{"formula": "Mn substituting for Sc at the coincidence interface of Al₃Sc(111) with two sheets of graphene", "case": "one solute atom per 0.87 nm², matched at 3:16 surface cells, rotated by 30°, graphene strained by 1.8% and 1.8%", "xc": "r²SCAN+rVV10", "remark": "not checked against measurements; an idealized interface, with no sites tried inside the graphene", "lowest segregation energy, referenced to a substitutional site in bulk Al₃Sc (negative values favour segregation) [eV]": -0.57}
{"formula": "Ni at an Al site of the [11̄0] Σ3 (112) symmetric tilt grain boundary in ordered L1_2 Al₃Sc", "case": "one solute atom per 1.64 nm²", "xc": "PBEsol", "remark": "not checked against measurements", "lowest segregation energy, referenced to a substitutional site in bulk Al₃Sc (negative values favour segregation) [eV]": -0.21}
{"formula": "nickel substituted for scandium at the coincidence interface of Al₃Sc(111) and oxygen-terminated alpha-quartz SiO₂(0001)", "case": "one solute atom per 0.87 nm², matched at 3:4 surface cells, rotated by 30°, SiO2 strained by 1.7% and 1.7%", "xc": "PBEsol", "remark": "not checked against measurements; an idealized interface, with no sites tried inside the SiO2; the partner has distorted; a lower structure may exist; the solute relaxes over 1 Å off that site", "lowest segregation energy, referenced to a substitutional site in bulk Al₃Sc (negative values favour segregation) [eV]": -1.14}